DFT results

[r2SCAN ΔSCF on r2SCAN+rVV10 geometries] surface-hydroxylated m-HfO2(-111) (2.3 OH_t and 2.3 OH_br per nm²), Hf atom (in C6H18HfN3; bonded to 3 N, and to 2 O of the surface) of the adsorbed product of the step O-H* + HfCp(NMe2)3 → O-Hf(NMe2)3* + CpH, surface concentration Γ = 0.76 nm⁻² (remark: its lab check passed, but had no case like this; the product may have lower forms; less sure for a transition metal in a compound): Hf 4f7/2 CLS relative to the substrate component = -0.72 eV, initial-state contribution to the Hf 4f7/2 core-level shift relative to the substrate peak = -0.74 eV, screening component of the substrate-referenced hafnium 4f7/2 binding-energy shift = 0.02 eV
[r2SCAN ΔSCF on r2SCAN+rVV10 geometries] (101) face of alpha-cristobalite SiO2 carrying 4.9 hydroxyls per square nanometre as single silanols, Hf atom (in C7H11HfO2; bonded to 2 O and 5 C, and to O of the surface) of the adsorbed product of the step O-Hf(MeCp)2(OMe)* + H2O → O-Hf(MeCp)(OH)(OMe)* + MeCpH (earlier: Hf(MeCp)2Me(OMe) binds at O-H and loses Me as CH4), surface concentration Γ = 0.61 nm⁻² (remark: not checked against measurements; the product may have lower forms; less sure for a transition metal in a compound): core-level Hf 4f7/2 binding-energy shift (relative to Hf bonded to O and 11 C in gaseous Hf(MeCp)2Me(OMe)) = 1.31 eV, initial-state part of the Hf 4f7/2 shift (relative to Hf bonded to O and 11 C in gaseous Hf(MeCp)2Me(OMe)) = 1.39 eV, final-state (screening) part of the Hf 4f7/2 shift (relative to Hf bonded to O and 11 C in gaseous Hf(MeCp)2Me(OMe)) = -0.08 eV
[HSE06 ΔSCF on r2SCAN+rVV10 geometries] bare GaAs (110) substrate, Hf atom (bonded to 4 Cl, and to 2 As and Ga of the surface) of intact adsorbed HfCl4, surface concentration Γ = 0.74 nm⁻² (remark: not checked against measurements; less sure, as electrons probably drifted into a level that the hole pulls down; less sure for a transition metal in a compound): EB(Hf 4f7/2) − EB(Hf 4f7/2 of Hf bonded to 4 Cl in gas-phase HfCl4) = -2.12 eV
[r2SCAN ΔSCF on r2SCAN+rVV10 geometries] β-Si3N4(0001) with 6.0 NH2 and 6.0 NH per nm², Hf atom (in Cl3Hf; bonded to 3 Cl, and to 4 N of the surface) of the adsorbed product of the step N-H* + HfCl4 → N-HfCl3* + HCl, coverage 0.67 per nm² (remark: not checked against measurements; the product may have lower forms; less sure, as electrons probably drifted into a level that the hole pulls down; less sure for a transition metal in a compound): EB(Hf 4f7/2) − EB(Hf 4f7/2 of Hf bonded to 4 Cl in gas-phase HfCl4) = -3.89 eV, Hf 4f7/2 final-state shift (screening part only) vs. Hf bonded to 4 Cl in HfCl4(g) = -1.41 eV
[HSE06 ΔSCF on r2SCAN+rVV10 geometries] hydroxylated MgO(111), with 13.1 bridging OH per nm², Hf atom (bonded to 4 Cl, and to 3 O of the surface) of intact adsorbed HfCl4, coverage 1.09 per nm² (remark: not checked against measurements; less sure for a transition metal in a compound): EB(Hf 4f7/2) − EB(Hf 4f7/2 of Hf bonded to 4 Cl in gas-phase HfCl4) = -4.47 eV